Computed values

C₉H₇BN₁₀ (space group No. 2)
functional: HSE06
calculated band gap: 3.5 eV